First-principles data

R-Nb2O5 (+2.4% uniaxial strain along [001]) was studied in LDA, where its mean electron effective mass equals 0.64 electron masses. As measured, unstrained Nb2O5 (phase not stated) has an electron mass of 3 m_e (density-of-states).
C16H11IO (P1) (at 1 GPa) was studied in HSE06+D3(BJ), where its mean electron effective mass equals 2.34 electron masses.